According to harmonic transition-state theory on RPBE//rev-vdW-DF2, the reaction NH2* → NH* + H* on Si/Ti-terminated C54-TiSi2(131) (axes a < b < c) has a log10 of the forward rate constant in s⁻¹ at 200 °C of 1.9, a log10 of the forward rate constant in s⁻¹ at 300 °C of 3.9, a log10 of the forward rate constant in s⁻¹ at 400 °C of 5.3 and a log10 of the reverse rate coefficient in s⁻¹ per surface site at 300 °C, for unit coverages of the reacting species of 0.4.

According to harmonic transition-state theory on optB88-vdW//rev-vdW-DF2, the step in which adsorbed CH$_{2}$CHCHCHO and adsorbed O react to give adsorbed CH$_{2}$CHCHCO and adsorbed OH on Rh(211) (remark: the same calculation in rev-vdW-DF2 missed its lab check on barriers) has a log10(k$_{f}$/s⁻¹) at 200 °C, per site at unit coverages of -2.4, a log10(k$_{f}$/s⁻¹) at 300 °C, per site at unit coverages of 0.2, a log10(k$_{f}$/s⁻¹) at 400 °C, per site at unit coverages of 2.1 and a log10 of the reverse rate coefficient in s⁻¹ per surface site at 300 °C, for unit coverages of the reacting species of 0.9.

At the harmonic transition-state theory on rev-vdW-DF2 level, dissociation of adsorbed PF$_{3}$ into PF$_{2}$* and F* on Si-terminated NiSi$_{2}$(111) (remark: this method missed its lab check on barriers) shows a log10 of the forward rate constant in s⁻¹ at 200 °C of 4.8, a log10 of the forward rate constant in s⁻¹ at 300 °C of 6.1, a log10 of the forward rate constant in s⁻¹ at 400 °C of 7.1, a log10 of the reverse rate coefficient in s⁻¹ per surface site at 300 °C, for unit coverages of the reacting species of -2.0 and a log10 of the reactive sticking probability at 300 °C of -7.1.

According to harmonic transition-state theory on r2SCAN+rVV10//rev-vdW-DF2, H loss from NH$_{2}$NH* to give NHNH* and H* on the N-terminated (10$\bar{1}$1) facet of epsilon-TaN (remark: the same calculation in rev-vdW-DF2 missed its lab check on barriers) has a log10 of the forward rate constant in s⁻¹ at 200 °C of 8.8, a log10 of the forward rate constant in s⁻¹ at 300 °C of 9.5, a log10 of the forward rate constant in s⁻¹ at 400 °C of 10.1 and a log10 of the reverse rate coefficient in s⁻¹ per surface site at 300 °C, for unit coverages of the reacting species of -6.5.

According to harmonic transition-state theory on RPBE//rev-vdW-DF2, MoO$_{2}$I(ads) → MoOI(ads) + O(ads) on Mo(110) at an O precoverage of 6.2 nm⁻² (lateral cell area: 1.12 nm²) (remark: the layer rearranges into a higher form than its reference, and a lower one may exist) has a log10 of the forward rate constant in s⁻¹ at 200 °C of 9.1, a log10 of the forward rate constant in s⁻¹ at 300 °C of 9.7, a log10 of the forward rate constant in s⁻¹ at 400 °C of 10.2 and a log10 of the reverse rate coefficient in s⁻¹ per surface site at 300 °C, for unit coverages of the reacting species of 5.7.

According to harmonic transition-state theory on rev-vdW-DF2, the step in which adsorbed CH$_{3}$NC(CH$_{3}$)NCH$_{2}$ and adsorbed O react to give adsorbed CH$_{3}$NC(CH$_{3}$)NCH and adsorbed OH on Ru(0001) (remark: this method missed its lab check on barriers) has a log10(k$_{f}$/s⁻¹) at 200 °C, per site at unit coverages of -1.3, a log10(k$_{f}$/s⁻¹) at 300 °C, per site at unit coverages of 1.3, a log10(k$_{f}$/s⁻¹) at 400 °C, per site at unit coverages of 3.1 and a log10 of the reverse rate coefficient in s⁻¹ per surface site at 300 °C, for unit coverages of the reacting species of 5.2.

At the harmonic transition-state theory on rev-vdW-DF2 level, the transfer of one N(CH$_{3}$)$_{2}$ ligand from adsorbed Al(N(CH$_{3}$)$_{2}$)2F to the Al/Ir-terminated IrAl(110) surface to leave adsorbed Al(N(CH$_{3}$)$_{2}$)F (remark: this method missed its lab check on barriers) shows a log10 of the forward rate constant in s⁻¹ at 200 °C of 4.9, a log10 of the forward rate constant in s⁻¹ at 300 °C of 6.4, a log10 of the forward rate constant in s⁻¹ at 400 °C of 7.5, a log10 of the reverse rate coefficient in s⁻¹ per surface site at 300 °C, for unit coverages of the reacting species of 7.0 and a log10 of the reactive sticking probability at 300 °C of 0.0.

According to harmonic transition-state theory on rev-vdW-DF2, CH$_{3}$NH(ads) → CH$_{3}$N(ads) + H(ads) on TiSi(210) (Si termination, b < c < a setting) (remark: this method missed its lab check on barriers) has a log10 of the forward rate constant in s⁻¹ at 200 °C of 6.7, a log10 of the forward rate constant in s⁻¹ at 300 °C of 7.9, a log10 of the forward rate constant in s⁻¹ at 400 °C of 8.7 and a log10 of the reverse rate coefficient in s⁻¹ per surface site at 300 °C, for unit coverages of the reacting species of 2.1.

According to harmonic transition-state theory on r2SCAN+rVV10//rev-vdW-DF2, the dissociation step *CCCCC → *CCCC + *C on the Si-terminated (10$\bar{1}$2) facet of NbSi$_{2}$ (remark: the same calculation in rev-vdW-DF2 missed its lab check on barriers; the surface itself rearranges) has a log10 of the forward rate constant in s⁻¹ at 200 °C of -2.1, a log10 of the forward rate constant in s⁻¹ at 300 °C of 0.5, a log10 of the forward rate constant in s⁻¹ at 400 °C of 2.3 and a log10 of the reverse rate coefficient in s⁻¹ per surface site at 300 °C, for unit coverages of the reacting species of -4.2.

At the harmonic transition-state theory on RPBE//rev-vdW-DF2 level, the reaction CH3NH* → CH3* + NH* on Cu(111) shows a log10 of the forward rate constant in s⁻¹ at 200 °C of -5.1, a log10 of the forward rate constant in s⁻¹ at 300 °C of -1.9, a log10 of the forward rate constant in s⁻¹ at 400 °C of 0.3 and a log10 of the reverse rate coefficient in s⁻¹ per surface site at 300 °C, for unit coverages of the reacting species of 3.0.

At the harmonic transition-state theory on optB88-vdW//rev-vdW-DF2 level, the reaction H2* + I* → HI* + H* on Al-terminated γ-TiAl(110) (remark: the same calculation in rev-vdW-DF2 missed its lab check on barriers; probably too high; only an estimate, as no saddle converged) shows a log10(k$_{f}$/s⁻¹) at 200 °C, per site at unit coverages of -5.0, a log10(k$_{f}$/s⁻¹) at 300 °C, per site at unit coverages of -2.2, a log10(k$_{f}$/s⁻¹) at 400 °C, per site at unit coverages of -0.3 and a log10 of the reverse rate coefficient in s⁻¹ per surface site at 300 °C, for unit coverages of the reacting species of 6.3.

At the harmonic transition-state theory on optB88-vdW//rev-vdW-DF2 level, the surface dissociation step O$_{2}$(ad) → 2 O(ad) on nickel(111) (remark: the same calculation in rev-vdW-DF2 missed its lab check on barriers; it probably has a faster way to split) shows a log10 of the forward rate constant in s⁻¹ at 200 °C of 12.3, a log10 of the forward rate constant in s⁻¹ at 300 °C of 12.4, a log10 of the forward rate constant in s⁻¹ at 400 °C of 12.4, a log10 of the reverse rate coefficient in s⁻¹ per surface site at 300 °C, for unit coverages of the reacting species of -15.4 and a log10 of the reactive sticking probability at 300 °C of 0.0.

At the harmonic transition-state theory on RPBE//rev-vdW-DF2 level, the reaction H2* + F* → HF* + H* on Si-terminated PtSi(011) (axes b < a < c) shows a log10(k$_{f}$/s⁻¹) at 200 °C, per site at unit coverages of -8.6, a log10(k$_{f}$/s⁻¹) at 300 °C, per site at unit coverages of -5.5, a log10(k$_{f}$/s⁻¹) at 400 °C, per site at unit coverages of -3.3 and a log10 of the reverse rate coefficient in s⁻¹ per surface site at 300 °C, for unit coverages of the reacting species of 5.1.

According to harmonic transition-state theory on RPBE//rev-vdW-DF2, the reaction Me-amd* → CH3NC(CH3)NCH2* + H* on Ir(111) (Me-amd: N,N'-dimethylacetamidinate) has a log10 of the forward rate constant in s⁻¹ at 200 °C of 4.4, a log10 of the forward rate constant in s⁻¹ at 300 °C of 5.9, a log10 of the forward rate constant in s⁻¹ at 400 °C of 7.0 and a log10 of the reverse rate coefficient in s⁻¹ per surface site at 300 °C, for unit coverages of the reacting species of 3.9.

According to harmonic transition-state theory on optB88-vdW//rev-vdW-DF2, the surface reaction Al(N(CH$_{3}$)$_{2}$)3F(ads) → Al(N(CH$_{3}$)$_{2}$)2F(ads) + N(CH$_{3}$)$_{2}$(ads) on aluminum-terminated RuAl(100) (remark: the same calculation in rev-vdW-DF2 missed its lab check on barriers) has a log10 of the forward rate constant in s⁻¹ at 200 °C of 7.6, a log10 of the forward rate constant in s⁻¹ at 300 °C of 8.5, a log10 of the forward rate constant in s⁻¹ at 400 °C of 9.2 and a log10 of the reverse rate coefficient in s⁻¹ per surface site at 300 °C, for unit coverages of the reacting species of 5.1.

According to harmonic transition-state theory on optB88-vdW//rev-vdW-DF2, CH$_{3}$C(CH)NC(CH$_{3}$)N* → CH$_{3}$C(CH)N* + CH$_{3}$CN* on Al/Ni-terminated NiAl(110) (remark: the same calculation in rev-vdW-DF2 missed its lab check on barriers) has a log10 of the forward rate constant in s⁻¹ at 200 °C of -0.1, a log10 of the forward rate constant in s⁻¹ at 300 °C of 2.2, a log10 of the forward rate constant in s⁻¹ at 400 °C of 3.9 and a log10 of the reverse rate coefficient in s⁻¹ per surface site at 300 °C, for unit coverages of the reacting species of 3.9.

At the harmonic transition-state theory on rev-vdW-DF2 level, CH$_{3}$NH* dissociation to CH$_{2}$NH* + H* on the NiSi(111) surface exposing both Ni and Si (remark: this method missed its lab check on barriers; the barrier may be too low, as DFT didn't follow the whole path) shows a log10 of the forward rate constant in s⁻¹ at 200 °C of 2.8, a log10 of the forward rate constant in s⁻¹ at 300 °C of 4.3, a log10 of the forward rate constant in s⁻¹ at 400 °C of 5.4 and a log10 of the reverse rate coefficient in s⁻¹ per surface site at 300 °C, for unit coverages of the reacting species of 1.6.

At the harmonic transition-state theory on RPBE//rev-vdW-DF2 level, the reaction CH3CH2CH2* → CH3CHCH2* + H* on Al/Rh-terminated RhAl(110) shows a log10 of the forward rate constant in s⁻¹ at 200 °C of 7.6, a log10 of the forward rate constant in s⁻¹ at 300 °C of 8.5, a log10 of the forward rate constant in s⁻¹ at 400 °C of 9.2 and a log10 of the reverse rate coefficient in s⁻¹ per surface site at 300 °C, for unit coverages of the reacting species of 4.9.

At the harmonic transition-state theory on optB88-vdW//rev-vdW-DF2 level, the reaction Al(C2H5)2* + TiF4* → Al(C2H5)2F* + TiF3* on Al-terminated Al3Ti(110) (remark: the same calculation in rev-vdW-DF2 missed its lab check on barriers; further bonds break past the saddle) shows a log10(k$_{f}$/s⁻¹) at 200 °C, per site at unit coverages of 5.9, a log10(k$_{f}$/s⁻¹) at 300 °C, per site at unit coverages of 7.1, a log10(k$_{f}$/s⁻¹) at 400 °C, per site at unit coverages of 7.9 and a log10 of the reverse rate coefficient in s⁻¹ per surface site at 300 °C, for unit coverages of the reacting species of 11.6.

According to harmonic transition-state theory on RPBE//rev-vdW-DF2, splitting of chemisorbed SiCl$_{2}$OH into adsorbed SiClOH and a chlorine adatom on Si-terminated WSi$_{2}$(112) with the tetragonal structure (remark: the saddle is mainly another motion than the bond's breaking) has a log10 of the forward rate constant in s⁻¹ at 200 °C of 9.7, a log10 of the forward rate constant in s⁻¹ at 300 °C of 10.2, a log10 of the forward rate constant in s⁻¹ at 400 °C of 10.6 and a log10 of the reverse rate coefficient in s⁻¹ per surface site at 300 °C, for unit coverages of the reacting species of 5.7.

At the harmonic transition-state theory on optB88-vdW//rev-vdW-DF2 level, the reaction Al(C2H5)2Br* → Al(C2H5)Br* + C2H5* on Al/Sc-terminated Al3Sc(111) (remark: the same calculation in rev-vdW-DF2 missed its lab check on barriers) shows a log10 of the forward rate constant in s⁻¹ at 200 °C of 6.0, a log10 of the forward rate constant in s⁻¹ at 300 °C of 7.1, a log10 of the forward rate constant in s⁻¹ at 400 °C of 7.8, a log10 of the reverse rate coefficient in s⁻¹ per surface site at 300 °C, for unit coverages of the reacting species of 7.6 and a log10 of the reactive sticking probability at 300 °C of 0.0.

According to harmonic transition-state theory on optB88-vdW//rev-vdW-DF2, the reaction Mo(OH)* → MoO* + H* on Mo/N-terminated β-Mo2N(001) (remark: the same calculation in rev-vdW-DF2 missed its lab check on barriers) has a log10 of the forward rate constant in s⁻¹ at 200 °C of 0.4, a log10 of the forward rate constant in s⁻¹ at 300 °C of 2.3, a log10 of the forward rate constant in s⁻¹ at 400 °C of 3.6 and a log10 of the reverse rate coefficient in s⁻¹ per surface site at 300 °C, for unit coverages of the reacting species of -1.0.

At the harmonic transition-state theory on r2SCAN+rVV10//rev-vdW-DF2 level, decomposition of adsorbed CNC(CH₂)NC to adsorbed CH₂CNC and adsorbed CN on the Co(0001) surface (remark: the same calculation in rev-vdW-DF2 missed its lab check on barriers) shows a log10 of the forward rate constant in s⁻¹ at 200 °C of -0.8, a log10 of the forward rate constant in s⁻¹ at 300 °C of 1.5, a log10 of the forward rate constant in s⁻¹ at 400 °C of 3.1 and a log10 of the reverse rate coefficient in s⁻¹ per surface site at 300 °C, for unit coverages of the reacting species of 2.4.

At the harmonic transition-state theory on rev-vdW-DF2 level, CH$_{2}$OH(ads) → CH$_{2}$(ads) + OH(ads) on TaSi$_{2}$(10$\bar{1}$2) with Si termination (remark: this method missed its lab check on barriers) shows a log10 of the forward rate constant in s⁻¹ at 200 °C of 5.7, a log10 of the forward rate constant in s⁻¹ at 300 °C of 7.0 and a log10 of the forward rate constant in s⁻¹ at 400 °C of 8.0.